{"formula": "WTaTe4", "sg": "#187", "case": "neutral missing tellurium atom (next to 3 W), 24-site supercell, all Δμ = 0 relative to the elemental phases", "xc": "r2SCAN+rVV10", "remark": "doubtful: it includes the strain energy of another functional's geometry", "formation enthalpy [eV]": 3.41}